Calculated properties

According to DFT (r2SCAN), Li2CaPaSe4 in I-4m2 has a magnetization M of 0.00 μB per atom.

At the DFT (r2SCAN) level, BaTiCuAs2 in I-4m2 shows a magnetization M of 0.16 μB per atom.